First-principles data

When orthorhombic LaScAl2O6 (space group Imm2) (ε_biax = +4.5% in the (010) plane, all other strains zero) is calculated with PBEsol, the ⟨dNN⟩ is 2.003 Å, the minimum first-shell coordination distance d_min of Sc is 2.170 Å and the largest Sc–ligand distance in the first coordination shell is 2.292 Å. When Nb4SiCN2 (space group C2/m) (+4.5% biaxial strain in the (001) plane, other dimensions held) is calculated with PBE, the ⟨dNN⟩ is 2.222 Å, the minimum first-shell coordination distance d_min of C is 2.104 Å and the largest C–ligand distance in the first coordination shell is 2.339 Å. We ran PBEsol on monoclinic In5GaNAs5 (space group Cm) (+1.5% strain along [001], no Poisson relaxation) and found that its ⟨dNN⟩ is 2.431 Å, its minimum first-shell coordination distance d_min of N is 1.991 Å and its largest N–ligand distance in the first coordination shell is 1.991 Å. When Nb2CN (space group Pm) (-3% biaxial strain in the (100) plane, other dimensions held) is calculated with r2SCAN, the ⟨dNN⟩ is 2.147 Å and the largest Nb–ligand distance in the first coordination shell is 2.260 Å. We ran PBE on YRe2SiC (space group Cmcm) (+2% biaxial strain in the (001) plane, other dimensions held) and found that its ⟨dNN⟩ is 2.236 Å, its minimum first-shell coordination distance d_min of Si is 2.506 Å and its largest Si–ligand distance in the first coordination shell is 2.528 Å. When a 2D sheet of TaWS4 (uniaxially strained by +4.5% along a shortest lattice vector, transverse dimensions unchanged) is calculated with PBE, the ⟨dNN⟩ is 2.446 Å, the thickness excluding van der Waals radii is 3.084 Å, the minimum first-shell coordination distance d_min of W is 2.423 Å and the largest W–ligand distance in the first coordination shell is 2.463 Å. We ran PBEsol on orthorhombic Bi2O3 (space group Fdd2) ((010) in-plane biaxial strain of -1%) (remark: doubtful) and found that its ⟨dNN⟩ is 2.227 Å and its minimum first-shell coordination distance d_min of O is 2.222 Å. We ran PBEsol on ZrSiC2 (space group P3m1) (on the lattice of TaSiC2) and found that its ⟨dNN⟩ is 1.936 Å and its mean Zr-site bond distance (CN = 4) is 2.092 Å. We ran PBEsol on a 2D sheet of CrCl3 (strained +1% along both in-plane axes) and found that its ⟨dNN⟩ is 2.330 Å, its thickness excluding van der Waals radii is 2.624 Å, its minimum first-shell coordination distance d_min of Cr is 2.330 Å and its largest Cr–ligand distance in the first coordination shell is 2.330 Å. When Cd3MgSe3Te (space group P3m1) (+1.5% uniaxial strain along [11-20], other dimensions held) is calculated with PBEsol, the ⟨dNN⟩ is 2.647 Å, the minimum first-shell coordination distance d_min of Te is 2.745 Å and the largest Te–ligand distance in the first coordination shell is 2.817 Å. We ran PBE on a 2D sheet of ordered Bi2Se1.5Te1.5 and found that its ⟨dNN⟩ is 2.981 Å, its thickness excluding van der Waals radii is 7.441 Å, its lattice parameter along the a axis is 4.310 Å, its cell parameter along the b axis is 7.467 Å and its average distance from the Se site to the atoms in its nearest-neighbour shell is 3.018 Å. We ran PBEsol on orthorhombic ordered In0.8Al0.2Sb (space group Imm2) (under +2.25% shear between [100] and [001]) and found that its ⟨dNN⟩ is 2.755 Å, its minimum first-shell coordination distance d_min of Al is 2.674 Å and its largest Al–ligand distance in the first coordination shell is 2.724 Å.